Calculated properties

Task: estimate the ωB97M-V/C-PCM//B3LYP-D4 result for Si-H bond scission in Si(SiH3)2(OH)-H by OH⁻ and N(CH3)4⁺ in aqueous solution (model of silicon) (3 further explicit waters, etchant at 1 mol/L, its parts already together, an alternative to the lowest path found, associative path) (remark: this method missed its lab check).
Answer: ΔG‡ at 25 °C (maximum rise in G from the reactants or any prior minimum) 55.9 kJ mol⁻¹

Q: What does ωB97M-V/SMD//B3LYP-D4 give for the aqueous oxidation of the Ge-Ge bond of Ge(GeH3)2(OH)-GeH3 (a cluster model of germanium) by H2O2 (3 further explicit waters, etchant at 1 mol/L, an alternative to the lowest path found, multistep oxidation) (remark: this method missed its lab check; ωB97M-V's barriers for Ge and SiGe are far above those from measured etch rates)?
A: The ΔG‡ at 25 °C (maximum rise in G from the reactants or any prior minimum) is 159.1 kJ mol⁻¹.

Q: What does r2SCAN-D4/SMD//B3LYP-D4 give for Ge-F bond cleavage in Ge(OH)3-F by HF in the presence of H3O⁺ in water (3 further explicit waters, etchant at 1 mol/L, its parts already together, associative path) (remark: this method missed its lab check)?
A: The ΔG‡(25 °C, largest rise from reactants or any earlier minimum, incl. off-path) is 34.8 kJ mol⁻¹ and the lg(k/s⁻¹) per bond from Eyring theory at 25 °C and c(preassociated etchant) = 1 mol/L is 6.7.

Q: What does LC-ωPBE-D3(BJ)/SMD//B3LYP-D4 give for the breaking of the Hf-O bond in a cluster model of HfO2, HfF3-OHf(OH)3, on reaction with F⁻ in the aqueous phase (3 further explicit waters, etchant at 1 mol/L, an alternative to the lowest path found, a path on which the metal first binds the new group) (remark: this method missed its lab check; the metal has fewer neighbors than in many solids, so may react far more easily than its film; the metal may hold too few waters; ωB97M-V's barriers on metals are below measured ones; forms with a further bridge, which can be much lower, were left out)?
A: The ΔG‡ at 25 °C (maximum rise in G from the reactants or any prior minimum) is 72.7 kJ mol⁻¹.

Task: estimate the ωB97M-V/C-PCM//B3LYP-D4 result for Ge-Ge bond breaking by HF in aqueous germanium etching (cluster model GeH2(GeH3)-GeH3) (2 further explicit waters, etchant at 1 mol/L, direct path with no adduct) (remark: this method missed its lab check; ωB97M-V's barriers for Ge and SiGe are far above those from measured etch rates).
Answer: ΔG‡ at 25 °C (maximum rise in G from the reactants or any prior minimum) 199.7 kJ mol⁻¹ and base-10 logarithm of the per-bond Eyring rate in s⁻¹ at 25 °C and an etchant concentration of 1 mol L⁻¹ -22.2

Q: What does ωB97M-V/C-PCM//B3LYP-D4 give for the aqueous oxidation of the Si-Si bond of SiF3-Si(GeH3)3 (a cluster model of SiGe) by peracetic acid (3 further explicit waters, etchant at 1 mol/L, multistep oxidation) (remark: this method missed its lab check)?
A: The ΔG‡ at 25 °C (maximum rise in G from the reactants or any prior minimum) is 53.8 kJ mol⁻¹ and the base-10 logarithm of the per-bond Eyring rate in s⁻¹ at 25 °C and an etchant concentration of 1 mol L⁻¹ is 3.4.

Q: What does LC-ωPBE-D3(BJ)/SMD//B3LYP-D4 give for the aqueous cleavage of the Ti-N bond of Ti(NH2)3-NHTi(NH2)3 (a cluster model of a nitrogen-rich nitride of Ti) by HCl (3 further explicit waters, etchant at 1 mol/L, its parts already together, direct path with no adduct) (remark: this method missed its lab check; the metal has fewer neighbors than in many solids, so may react far more easily than its film; the metal may hold too few waters; ωB97M-V's barriers on metals are below measured ones; forms with a further bridge, which can be much lower, were left out)?
A: The ΔG‡ at 25 °C (maximum rise in G from the reactants or any prior minimum) is 74.0 kJ mol⁻¹ and the lg(k/s⁻¹) per bond from Eyring theory at 25 °C and c(preassociated etchant) = 1 mol/L is -0.2.

Q: What does r2SCAN-D4/SMD//B3LYP-D4 give for aqueous Si-O scission with H3PO4 as the etching species (SiF3-OSi(OH)3 cluster for SiO2) (4 further explicit waters, etchant at 1 mol/L, associative path) (remark: this method missed its lab check; the vibrations don't confirm a saddle)?
A: The ΔG‡ at 25 °C (maximum rise in G from the reactants or any prior minimum) is 36.2 kJ mol⁻¹ and the base-10 logarithm of the per-bond Eyring rate in s⁻¹ at 25 °C and an etchant concentration of 1 mol L⁻¹ is 6.5.

Q: What does LC-ωPBE-D3(BJ)/SMD//B3LYP-D4 give for the aqueous reaction of water with the MoO3 model cluster MoO2(OH)-OMoO2OH that breaks the Mo–O bond (6 further explicit waters, in pure water, hydrolysis) (remark: this method missed its lab check; the metal has fewer neighbors than in many solids, so may react far more easily than its film; the metal may hold too few waters; ωB97M-V's barriers on metals are below measured ones; forms with a further bridge, which can be much lower, were left out)?
A: The ΔG‡ at 25 °C (maximum rise in G from the reactants or any prior minimum) is 53.9 kJ mol⁻¹ and the log10(k_Eyring/s⁻¹) per bond at 25 °C in pure water is 3.4.

Q: What does LC-ωPBE-D3(BJ)/SMD//B3LYP-D4 give for the aqueous reaction of water with the AlN model cluster AlCl2(H2O)-NH2 that breaks the Al–N bond (3 further explicit waters, in pure water, hydrolysis) (remark: this method missed its lab check; the metal has fewer neighbors than in many solids, so may react far more easily than its film; the metal may hold too few waters; ωB97M-V's barriers on metals are below measured ones)?
A: The ΔG‡ at 25 °C (maximum rise in G from the reactants or any prior minimum) is 35.5 kJ mol⁻¹ and the log10(k_Eyring/s⁻¹) per bond at 25 °C in pure water is 6.6.

Task: estimate the PBE0-D3(BJ)/SMD//B3LYP-D4 result for the wet-chemical oxidation of SiGe by aqueous H2O2 as modeled at the Si-Si bond of the Si(OH)3-Si(GeH3)3 cluster (3 further explicit waters, etchant at 1 mol/L, multistep oxidation) (remark: this method missed its lab check).
Answer: ΔG‡ at 25 °C (maximum rise in G from the reactants or any prior minimum) 83.0 kJ mol⁻¹ and base-10 logarithm of the per-bond Eyring rate in s⁻¹ at 25 °C and an etchant concentration of 1 mol L⁻¹ -1.7

Task: estimate the ωB97M-V/SMD//B3LYP-D4 result for HF2⁻-induced splitting of the B–O bond in the borosilicate glass model B(OH)2-OSi(OH)3 under aqueous conditions (1 further explicit water, etchant at 1 mol/L, associative path) (remark: this method missed its lab check; with so few waters the barrier may be far off).
Answer: ΔG‡ at 25 °C (maximum rise in G from the reactants or any prior minimum) 46.4 kJ mol⁻¹, base-10 logarithm of the per-bond Eyring rate in s⁻¹ at 25 °C and an etchant concentration of 1 mol L⁻¹ 4.7 and log10 k_Eyring (second order, per bond, k in L mol⁻¹ s⁻¹, dilute limit, 25 °C) 4.9

Task: estimate the r2SCAN-D4/SMD//B3LYP-D4 result for Si–N bond cleavage in Si(NHSiH3)(NH2)2-NHSiH3 (a silicon nitride cluster model) by HF2⁻ with NH4⁺ in aqueous solution (3 further explicit waters, etchant at 1 mol/L, its parts already together, an alternative to the lowest path found, associative path) (remark: this method missed its lab check; ωB97M-V's Si-N barriers are far below those from measured etch rates).
Answer: ΔG‡ at 25 °C (maximum rise in G from the reactants or any prior minimum) 53.7 kJ mol⁻¹

Q: What does r2SCAN-D4/SMD//B3LYP-D4 give for the cleavage of the Si–N bond of the silicon nitride cluster model Si(NH2)2(OH)-NHSiH3 by H3PO4 in aqueous solution (2 further explicit waters, etchant at 1 mol/L, associative path) (remark: this method missed its lab check; probably overstates the barrier, as another protonated group would leave first; another path, with a much lower barrier, may be taken instead; ωB97M-V's Si-N barriers are far below those from measured etch rates)?
A: The ΔG‡ at 25 °C (maximum rise in G from the reactants or any prior minimum) is 41.1 kJ mol⁻¹ and the base-10 logarithm of the per-bond Eyring rate in s⁻¹ at 25 °C and an etchant concentration of 1 mol L⁻¹ is 5.6.

Task: estimate the r2SCAN-D4/SMD//B3LYP-D4 result for Ge-O bond breaking by HF(aq) plus H3O⁺(aq) in GeO2 modeled as a Ge(OGeH3)2(OH)-OGeH3 cluster (3 further explicit waters, etchant at 1 mol/L, its parts already together, an alternative to the lowest path found, associative path) (remark: this method missed its lab check).
Answer: ΔG‡ at 25 °C (maximum rise in G from the reactants or any prior minimum) 35.0 kJ mol⁻¹

Q: What does PBE0-D3(BJ)/SMD//B3LYP-D4 give for the aqueous cleavage of the Si-O bond of Si(NH2)2(OH)-OSiH3 (a cluster model of silicon oxynitride) by water (helped by NH3) (3 further explicit waters, etchant at 1 mol/L, associative path) (remark: this method missed its lab check; probably overstates the barrier, as another protonated group would leave first)?
A: The ΔG‡ at 25 °C (maximum rise in G from the reactants or any prior minimum) is 75.6 kJ mol⁻¹ and the base-10 logarithm of the per-bond Eyring rate in s⁻¹ at 25 °C and an etchant concentration of 1 mol L⁻¹ is -0.5.

Task: estimate the LC-ωPBE-D3(BJ)/SMD//B3LYP-D4 result for aqueous In-P scission with H2SO4 as the etching species (In(OH)2(H2O)-PH2 cluster for InP) (3 further explicit waters, etchant at 1 mol/L, its parts already together, a path on which the metal first binds the new group) (remark: this method missed its lab check; the metal has fewer neighbors than in many solids, so may react far more easily than its film; the metal may hold too few waters; ωB97M-V's barriers on metals are below measured ones).
Answer: ΔG‡(25 °C, largest rise from reactants or any earlier minimum, incl. off-path) 69.1 kJ mol⁻¹ and lg(k/s⁻¹) per bond from Eyring theory at 25 °C and c(preassociated etchant) = 1 mol/L 0.7

Task: estimate the LC-ωPBE-D3(BJ)/SMD//B3LYP-D4 result for Ge-N scission by HF2⁻ at an oxidized Ge nitride surface (aqueous, cluster model GeF3-NH2) (3 further explicit waters, etchant at 1 mol/L, a second alternative to the lowest path found, associative path) (remark: this method missed its lab check; rough, as a constrained structure stands in for a saddle).
Answer: ΔG‡ at 25 °C (maximum rise in G from the reactants or any prior minimum) 91.8 kJ mol⁻¹

Task: estimate the ωB97M-V/C-PCM//B3LYP-D4 result for the aqueous cleavage of the Ti-O bond of TiF3-OSi(OH)3 (a cluster model of a silicate of Ti) by F⁻ (3 further explicit waters, etchant at 1 mol/L, a path on which the metal first binds the new group) (remark: this method missed its lab check; the metal has fewer neighbors than in many solids, so may react far more easily than its film; the metal may hold too few waters; ωB97M-V's barriers on metals are below measured ones; forms with a further bridge, which can be much lower, were left out).
Answer: ΔG‡ at 25 °C (maximum rise in G from the reactants or any prior minimum) 43.5 kJ mol⁻¹ and base-10 logarithm of the per-bond Eyring rate in s⁻¹ at 25 °C and an etchant concentration of 1 mol L⁻¹ 5.2

Task: estimate the r2SCAN-D4/SMD//B3LYP-D4 result for the aqueous oxidation of the Si-Si bond of SiH2(NH2)-SiH3 (a cluster model of silicon-rich nitride) by HO2⁻ (3 further explicit waters, etchant at 1 mol/L, an alternative to the lowest path found, multistep oxidation) (remark: this method missed its lab check).
Answer: ΔG‡ at 25 °C (maximum rise in G from the reactants or any prior minimum) 37.9 kJ mol⁻¹

Q: What does LC-ωPBE-D3(BJ)/SMD//B3LYP-D4 give for the breaking of the Si-O bond in a cluster model of SiO2, Si(OSiH3)F2-OSiH3, on reaction with F⁻ in the aqueous phase (no further explicit waters, etchant at 1 mol/L, associative path) (remark: this method missed its lab check; rough, as its top isn't a saddle; with so few waters the barrier may be far off)?
A: The ΔG‡ at 25 °C (maximum rise in G from the reactants or any prior minimum) is 124.0 kJ mol⁻¹ and the base-10 logarithm of the per-bond Eyring rate in s⁻¹ at 25 °C and an etchant concentration of 1 mol L⁻¹ is -8.9.

Q: What does DLPNO-CCSD(T)/CBS//B3LYP-D4 plus ωB97M-V/SMD solvation give for the rupture of the Si–N linkage upon OH⁻ attack on Si(OH)3–NHSiH3 (a molecular model of silicon nitride) in aqueous media (no further explicit waters, etchant at 1 mol/L, associative path) (remark: this method missed its lab check; with so few waters the barrier may be far off; ωB97M-V's Si-N barriers are far below those from measured etch rates)?
A: The ΔG‡ at 25 °C (maximum rise in G from the reactants or any prior minimum) is 71.1 kJ mol⁻¹ and the base-10 logarithm of the per-bond Eyring rate in s⁻¹ at 25 °C and an etchant concentration of 1 mol L⁻¹ is 0.3.

Task: estimate the r2SCAN-D4/SMD//B3LYP-D4 result for neutral hydrolysis in water of the Si–C linkage in SiF3–CH2Cl (cluster model of a low-k film as made or after plasma exposure) (3 further explicit waters, in pure water, associative path) (remark: this method missed its lab check).
Answer: ΔG‡ at 25 °C (maximum rise in G from the reactants or any prior minimum) 118.1 kJ mol⁻¹ and log10(k_Eyring/s⁻¹) per bond at 25 °C in pure water -7.9

Task: estimate the PBE0-D3(BJ)/SMD//B3LYP-D4 result for the aqueous cleavage of the Si-O bond of SiF3-OSiH3 (a cluster model of SiO2) by H3PO4 (1 further explicit water, etchant at 1 mol/L, an alternative to the lowest path found, associative path) (remark: this method missed its lab check).
Answer: ΔG‡ at 25 °C (maximum rise in G from the reactants or any prior minimum) 59.9 kJ mol⁻¹

Q: What does r2SCAN-D4/SMD//B3LYP-D4 give for the oxidative attack of Br2 on the Ga–Sb bond of the GaCl2(H2O)–SbH2 cluster model of GaSb in water (3 further explicit waters, etchant at 1 mol/L, multistep oxidation) (remark: this method missed its lab check; a deeper minimum may come first, from which it would be higher; rough, as its top isn't a saddle; the metal has fewer neighbors than in many solids, so may react far more easily than its film; the metal may hold too few waters; ωB97M-V's barriers on metals are below measured ones)?
A: The ΔG‡ at 25 °C (maximum rise in G from the reactants or any prior minimum) is 9.1 kJ mol⁻¹ and the base-10 logarithm of the per-bond Eyring rate in s⁻¹ at 25 °C and an etchant concentration of 1 mol L⁻¹ is 11.2.

Task: estimate the LC-ωPBE-D3(BJ)/SMD//B3LYP-D4 result for aqueous Ti-O scission with H3PO4 as the etching species (Ti(OH)3-OTi(OH)3 cluster for TiO2) (1 further explicit water, etchant at 1 mol/L, a path on which the metal first binds the new group) (remark: this method missed its lab check; rough, as its top isn't a saddle; B3LYP-D4 and ωB97M-V disagree, so the saddle may be misplaced; the metal has fewer neighbors than in many solids, so may react far more easily than its film; the metal may hold too few waters; ωB97M-V's barriers on metals are below measured ones; forms with a further bridge, which can be much lower, were left out).
Answer: ΔG‡ at 25 °C (maximum rise in G from the reactants or any prior minimum) 47.2 kJ mol⁻¹ and base-10 logarithm of the per-bond Eyring rate in s⁻¹ at 25 °C and an etchant concentration of 1 mol L⁻¹ 4.5

Q: What does LC-ωPBE-D3(BJ)/SMD//B3LYP-D4 give for the aqueous oxidation of the Si-P bond of SiH2(OH)-PH2 (a cluster model of phosphorus-doped silicon) by peracetic acid with HF (3 further explicit waters, etchant at 1 mol/L, its parts already together, multistep oxidation) (remark: this method missed its lab check; a lower path may exist)?
A: The ΔG‡ at 25 °C (maximum rise in G from the reactants or any prior minimum) is 100.9 kJ mol⁻¹ and the lg(k/s⁻¹) per bond from Eyring theory at 25 °C and c(preassociated etchant) = 1 mol/L is -4.9.

Task: estimate the ωB97M-V/C-PCM//B3LYP-D4 result for the aqueous cleavage of the Si-N bond of Si(NH2)(OH)2-NH2 (a cluster model of silicon nitride) by HF2⁻ with NH4⁺ (3 further explicit waters, etchant at 1 mol/L, its parts already together, an alternative to the lowest path found, associative path) (remark: this method missed its lab check; ωB97M-V's Si-N barriers are far below those from measured etch rates).
Answer: ΔG‡ at 25 °C (maximum rise in G from the reactants or any prior minimum) 29.5 kJ mol⁻¹

Task: estimate the r2SCAN-D4/SMD//B3LYP-D4 result for the aqueous cleavage of the Si-O bond of Si(CH3)F2-OSiH3 (a cluster model of a low-k organosilicate) by HF with H3O⁺ (3 further explicit waters, etchant at 1 mol/L, its parts already together, associative path) (remark: this method missed its lab check).
Answer: ΔG‡ at 25 °C (maximum rise in G from the reactants or any prior minimum) 63.9 kJ mol⁻¹ and lg(k/s⁻¹) per bond from Eyring theory at 25 °C and c(preassociated etchant) = 1 mol/L 1.6

Task: estimate the ωB97M-V/SMD//B3LYP-D4 result for the aqueous cleavage of the Si-C bond of Si(OH)F2-CH2SiH3 (a cluster model of SiC or SiCO) by two HF (3 further explicit waters, etchant at 1 mol/L, its parts already together, an alternative to the lowest path found, associative path) (remark: this method missed its lab check).
Answer: ΔG‡ at 25 °C (maximum rise in G from the reactants or any prior minimum) 145.8 kJ mol⁻¹

Q: What does PBE0-D3(BJ)/SMD//B3LYP-D4 give for the HF/H3PO4-driven aqueous cleavage of the Si-N bond in the SiO_xN_y model cluster Si(OSiH3)3-NHSiH3 (3 further explicit waters, etchant at 1 mol/L, its parts already together, associative path) (remark: this method missed its lab check; ωB97M-V's Si-N barriers are far below those from measured etch rates)?
A: The ΔG‡ at 25 °C (maximum rise in G from the reactants or any prior minimum) is 59.0 kJ mol⁻¹ and the lg(k/s⁻¹) per bond from Eyring theory at 25 °C and c(preassociated etchant) = 1 mol/L is 2.5.

Q: What does PBE0-D3(BJ)/SMD//B3LYP-D4 give for the aqueous reaction of water with the SiCN model cluster SiF3-NHSi(CH3)3 that breaks the Si–N bond (3 further explicit waters, in pure water, associative path) (remark: this method missed its lab check; rough, as its top isn't a saddle; ωB97M-V's Si-N barriers are far below those from measured etch rates)?
A: The ΔG‡ at 25 °C (maximum rise in G from the reactants or any prior minimum) is 30.4 kJ mol⁻¹ and the log10(k_Eyring/s⁻¹) per bond at 25 °C in pure water is 7.5.